First-principles data

hafnium zirconate (HfZrO$_{4}$) (Pc, #7), Y$_{Hf}$ defect, polar orthorhombic phase, Hf and Zr in alternate (001) planes, charge 0, spin 1/2, about C1 symmetry, nucleus: Zr with 7 O at 2.05 to 2.23 Å, 3.16 Å from the atom with the most spin | HSE06 (remark: a lower, rearranged state exists; the defect's images may have set the spin's place; the isotropic part lacks core polarization) | ⁹¹Zr anisotropic hyperfine coupling constant b (A∥ = a + 2b): -0.35 MHz
zinc-blende InP (F-43m), Be on In's site next to a vacancy of P, charge 0, Cs symmetry | PBEsol at r2SCAN's lattice | Be–P separation averaged over 3 neighbours of the defect's beryllium atom (64-site supercell, single-k-point sampling): 2.169 angstrom